formula, case, functional, remark, result
amorphous SiO2 between TaN(001) electrodes with 4.0 more O per nm², Ta atom (bonded to 5 N at 2.08 to 2.24 Å; in the electrode's outer plane) in a stack, PBEsol ΔSCF on r2SCAN geometries, atoms' shifts narrowly missed their lab check; one small model of the interface, "Ta 4f core-level shift relative to the free TaF₅ molecule (solid BE from E_F, molecular BE from E_vac) -11.26 eV; Ta 4f BE shift vs. the electrode-interior average 0.09 eV; initial-state ΔBE(Ta 4f) vs. mean line in the electrode interior 0.08 eV; final-state contribution to the Ta 4f core-level shift relative to the mean line inside the electrode 0.01 eV"
amorphous HfO₂ sandwiched between TaN(001) electrodes with 4.8 additional O atoms/nm², Ta atom (bonded to 6 N at 2.14 to 2.32 Å and 1 Ta at 2.75 Å; 2.3 Å into the electrode from the electrode's outer plane) in a stack, LAK ΔSCF on r2SCAN geometries, "atoms' shifts narrowly missed their lab check; one small model of the interface; the stack has a lower, rebuilt form", "Ta 4f core-level shift relative to the free TaF₅ molecule (solid BE from E_F, molecular BE from E_vac) -11.85 eV; Ta 4f BE shift vs. the electrode-interior average -0.07 eV"
TaC–monoclinic HfO₂–TaC junction with all three layers (001)-oriented, Ta atom (bonded to 5 C at 2.16 to 2.29 Å and 1 Hf at 3.08 Å; in the electrode's outer plane) in a stack, r2SCAN ΔSCF, atoms' shifts narrowly missed their lab check; one small model of the interface, "Ta 4f core-level shift relative to the free TaF₅ molecule (solid BE from E_F, molecular BE from E_vac) -12.37 eV; Ta 4f BE shift vs. the electrode-interior average -0.39 eV"
amorphous Ta₂O₅ sandwiched between TiN(001) electrodes with 5.2 additional O atoms/nm², Ta atom (bonded to 6 O at 1.86 to 2.22 Å; 3.5 Å into the amorphous Ta2O5 from the electrode's outer plane) in a stack, PBEsol ΔSCF on r2SCAN geometries, atoms' shifts narrowly missed their lab check; one small model of the interface; the oxide's binding energies are probably too high, "Ta 4f core-level shift relative to the free TaF₅ molecule (solid BE from E_F, molecular BE from E_vac) -10.27 eV"
amorphous Al₂O₃ sandwiched between TaN(001) electrodes with 4.8 additional O atoms/nm², Ta atom (bonded to 6 N at 2.18 to 2.34 Å and 2 Ta at 2.77 to 2.82 Å; 2.3 Å into the electrode from the electrode's outer plane) in a stack, LAK ΔSCF on r2SCAN geometries, "atoms' shifts narrowly missed their lab check; one small model of the interface; the stack has a lower, rebuilt form", "Ta 4f core-level shift relative to the free TaF₅ molecule (solid BE from E_F, molecular BE from E_vac) -12.03 eV; Ta 4f BE shift vs. the electrode-interior average -0.39 eV"